formula  space group  system  method  remark  result
Cu2CaO3  Pmmn  N(O) defect (4-fold site), substituted fraction x = 1/24  PBEsol  -  density of states within about 0.4 eV of the Fermi level 0.290 states/eV per atom
GaCo2Fe  Fm-3m  Na(Fe) defect, substituted fraction x = 1/8  r2SCAN  doubtful: the average over energy may be far from the value at the Fermi level itself, and can even change the other way  density of states within about 0.4 eV of the Fermi level 0.653 states/eV per atom; spin polarisation near the Fermi level -39.86 %
NbW2MoS8  Imm2  neutral Mo-on-W antisite, 24-atom cell  rVV10  -  density of states within about 0.4 eV of the Fermi level 0.310 states/eV per atom
rock-salt TiN  Fm-3m  -  optB88-vdW  -  density of states within about 0.4 eV of the Fermi level 0.422 states/eV per atom